Simulation summary

| crystal | case | functional | remark | result |
|---|---|---|---|---|
| SiH2I2 adsorbed at Ni/Si-terminated NiSi(111) with 0.6 nm⁻² of pre-adsorbed iPr-dad | 1.54 nm² cell, iPr-dad: 1,4-diisopropyl-1,4-diazabutadiene | rev-vdW-DF2 | an adsorbed state may be short-lived | shortest bond from adsorbate I to surface Si 2.65 Å; shortest bond from adsorbate Si to surface Si 2.38 Å; longest I-Si bond length within the adsorbate 2.88 Å; longest Si-H bond length within the adsorbate 1.50 Å |
| atomic I adsorbed on Si-terminated CoSi2(111) precovered with 2.7 Me-amd per nm² | 1.49 nm² cell, Me-amd: N,N'-dimethylacetamidinate | rev-vdW-DF2 | the layer rearranges into a lower form than its reference; the layer has a lower arrangement that the search missed | shortest bond from adsorbate I to surface Si 2.73 Å |